DFT results

Electron transport in Mg2AsN3 in Cmc21 was studied in HSE06 with spin–orbit coupling, where its Seebeck coefficient at 900 K (doping 1e+18 per cm³) equals -478 μV/K, its Seebeck coefficient at 900 K (doping 1e+19 per cm³) equals -284 μV/K and its Seebeck coefficient at 900 K (doping 1e+20 per cm³) equals -115 μV/K.

Free holes in Ag2ZnSnTeS3 in Cm was studied in HSE06 with spin–orbit coupling, where its Seebeck coefficient at 900 K (doping 1e+18 per cm³) equals 465 μV/K, its Seebeck coefficient at 900 K (doping 1e+19 per cm³) equals 529 μV/K, its Seebeck coefficient at 900 K (doping 1e+20 per cm³) equals 335 μV/K and its Seebeck coefficient at 900 K (doping 1e+21 per cm³) equals 140 μV/K.

α-niobium subcarbide in Pnma (at a temperature of 300 K) was studied in r²SCAN, where its median speed (heat carriers along the worst direction) equals 2.1 km/s and its median lifetime (heat carriers along the worst direction) equals 58 ps.

Electron transport in CaMgNiH4 in P213 was studied in r²SCAN with spin–orbit coupling, where its Seebeck coefficient at 600 K (doping 1e+18 per cm³) equals -812 μV/K, its Seebeck coefficient at 600 K (doping 1e+19 per cm³) equals -613 μV/K, its Seebeck coefficient at 600 K (doping 1e+20 per cm³) equals -415 μV/K and its Seebeck coefficient at 600 K (doping 1e+21 per cm³) equals -220 μV/K.

Within r²SCAN with spin–orbit coupling, free holes in PbFCl-type terbium oxide chloride is found to have a highest power factor over relaxation time (300 K) of 22 ×10¹⁰ W/(m K² s), a highest power factor over relaxation time (600 K) of 52 ×10¹⁰ W/(m K² s) and a highest power factor over relaxation time (900 K) of 69 ×10¹⁰ W/(m K² s).

Within r²SCAN, PbSb2O6-type CaSb2O6 in P-31m is found to have a highest polar longitudinal frequency of 707 cm-1.

AgMn(SeO4)2 in C2/m was studied in r²SCAN (remark: has imaginary modes; may be too low, without LO-TO splitting), where its highest phonon frequency equals 939 cm-1.

Within r²SCAN, tarapacaite (potassium chromate(VI)) is found to have an electronic permittivity of 2.70, an ionic permittivity of 4.45, a refractive index of 1.64, a birefringence of 0.018, a reflectance below the gap of 0.059 and an electronic polarisability of 9.97 Å³ per formula unit. Experimentally, K2CrO4 (Pnma) has a refractive index of 1.74 (orthorhombic, at 589 nm, 298 K, anisotropic crystal).

Within r²SCAN, Ca5Ir3O12 in P-62m (at a temperature of 600 K) (remark: metallic, and in good metals electrons carry most of the heat; the lattice part leaves out scattering by electrons, so may be too high) is found to have a lattice thermal conductivity of 5.2 W/(m K), an isotopically pure lattice thermal conductivity of 5.2 W/(m K), a lattice thermal conductivity in 100 nm grains of 4.3 W/(m K), a lattice thermal diffusivity of 1.7 mm²/s, an isochoric heat capacity of 3.16 MJ/(m³ K) and a heat capacity weighted anharmonic linewidth percent of frequency of 2.9.

β-sodium metaaluminate (at a temperature of 300 K) was studied in r²SCAN, where its frequency below which heat is carried in 100 nm grains (50%) equals 97 cm-1 and its frequency below which heat is carried in 100 nm grains (90%) equals 282 cm-1.

Electron transport in MoSeS (molybdenum sulfoselenide) in P-3m1 was studied in r²SCAN with spin–orbit coupling (remark: The undoped crystal's own electrons and holes change the coefficient by 10 μV/K or more up to 10¹⁹ per cm³ at 900 K, and the second set's often at heavier doping and lower temperature too. Those values hang on the gap, and on giving electrons and holes the same relaxation time. r2SCAN usually makes a gap too narrow. HSE06 gives these bands a gap of 1.26 eV), where its Seebeck coefficient at 900 K (doping 1e+18 per cm³) equals -335 μV/K, its Seebeck coefficient at 900 K (doping 1e+19 per cm³) equals -545 μV/K, its Seebeck coefficient at 900 K (doping 1e+20 per cm³) equals -366 μV/K and its Seebeck coefficient at 900 K (doping 1e+21 per cm³) equals -179 μV/K.

Within r²SCAN+rVV10 and HSE06, MnH2C6O4S in C2/c is found to have a highest polar longitudinal frequency of 3240 cm-1.

Ba2V3O9 in P21 was studied in r²SCAN+U, where its calculated non-polar reference's band gap equals 1.35 eV.

LiErO2 in P21/c (at a temperature of 600 K) was studied in r²SCAN, where its lattice thermal conductivity equals 3.0 W/(m K), its isotopically pure lattice thermal conductivity equals 3.0 W/(m K), its lattice thermal conductivity in 100 nm grains equals 2.4 W/(m K), its lattice thermal diffusivity equals 0.95 mm²/s, its isochoric heat capacity equals 3.12 MJ/(m³ K) and its heat capacity weighted anharmonic linewidth percent of frequency equals 6.9.

NbFeAs in Pnma was studied in r²SCAN, where its rms displacement along one axis at 298 K (Nb) equals 0.073 Å, its rms displacement along one axis at 298 K (Fe) equals 0.080 Å and its rms displacement along one axis at 298 K (As) equals 0.071 Å.

Within r²SCAN+rVV10, MgAl2Te4 in I-4 is found to have an isochoric specific heat at 298 K of 0.275 J/(g K).

Cu2SO4 in Fddd was studied in r²SCAN+rVV10, where its rms displacement along one axis at 298 K (Cu) equals 0.133 Å, its rms displacement along one axis at 298 K (S) equals 0.094 Å and its rms displacement along one axis at 298 K (O) equals 0.131 Å.

Within r²SCAN, Cu3MnSe2S2 in Cmm2 is found to have a rms displacement along one axis at 0 K (Cu) of 0.051 Å, a rms displacement along one axis at 0 K (Mn) of 0.044 Å, a rms displacement along one axis at 0 K (Se) of 0.044 Å and a rms displacement along one axis at 0 K (S) of 0.052 Å.

Holes in Ba3SrSi8O8N8 in P1 was studied in r²SCAN with spin–orbit coupling, where its highest power factor over relaxation time (300 K) equals 3.7 ×10¹⁰ W/(m K² s), its highest power factor over relaxation time (600 K) equals 8.7 ×10¹⁰ W/(m K² s) and its highest power factor over relaxation time (900 K) equals 13 ×10¹⁰ W/(m K² s).

Within r²SCAN+U, YMnF5 in C2/c is found to have a rms displacement at 298 K (Y, a) of 0.078 Å, a rms displacement at 298 K (Y, b) of 0.085 Å, a rms displacement at 298 K (Y, c) of 0.085 Å, a rms displacement at 298 K (Mn, a) of 0.085 Å, a rms displacement at 298 K (Mn, b) of 0.094 Å and a rms displacement at 298 K (Mn, c) of 0.092 Å.

hematophanite (Pb4Fe3O8Cl) was studied in r²SCAN+U and HSE06 (remark: has imaginary modes), where its electronic permittivity equals 6.01, its refractive index equals 2.45, its birefringence equals 0.051, its reflectance below the gap equals 0.177, its electronic polarisability equals 35.3 Å³ per formula unit and its highest polar longitudinal frequency equals 692 cm-1.

Within r²SCAN with spin–orbit coupling, cinnabar-type mercury oxide is found to have a undoped carriers of each sign (900 K) of 2.9e+16 per cm³.

natrotantite (Na2Ta4O11) (at a temperature of 300 K) was studied in r²SCAN, where its frequency below which heat is carried (50%) equals 69 cm-1 and its frequency below which heat is carried (90%) equals 336 cm-1.

Within r²SCAN with spin–orbit coupling, free holes in MgBe2Se3 in Cc is found to have a Seebeck coefficient at 600 K (doping 1e+18 per cm³) of 632 μV/K, a Seebeck coefficient at 600 K (doping 1e+19 per cm³) of 435 μV/K, a Seebeck coefficient at 600 K (doping 1e+20 per cm³) of 248 μV/K and a Seebeck coefficient at 600 K (doping 1e+21 per cm³) of 100 μV/K.